| compound | symmetry | functional | absorption of a small sphere in water (400 to 700 nm) [μm²/μm³] | absorption of a small sphere in water (700 to 1350 nm) [μm²/μm³] |
|---|---|---|---|---|
| Sr$_{2}$NiSi$_{3}$ | Pmm2, no. 25 | r²SCAN | 15 | 6.0 |
| Ba$_{3}$Au$_{4}$Bi$_{4}$ | Immm, no. 71 | r²SCAN+rVV10 | 18 | 5.0 |
| Sr$_{2}$Ta$_{2}$O$_{5}$N | P4/mmm, no. 123 | r²SCAN | 3.6 | 38 |
| La$_{2}$IrAgZn | P2$_{1}$/m, no. 11 | r²SCAN | 18 | 6.0 |
| Ba$_{2}$AgSb$_{3}$ | Fmmm, no. 69 | r²SCAN+rVV10 | 14 | 5.1 |
| La$_{6}$Ag$_{5}$Ga | Immm, no. 71 | r²SCAN | 25 | 6.5 |
| Y$_{5}$Pt$_{2}$As | I4/mcm, no. 140 | r²SCAN | 21 | 5.9 |
| Sr$_{2}$RhPd$_{4}$Sb$_{3}$ | P$\bar{4}$m2, no. 115 | r²SCAN | 29 | 7.4 |